First-principles data

[GLLB-SC] ordered InSe0.5S0.5 (P-6m2, #187): conduction-band effective mass = 0.14 m_0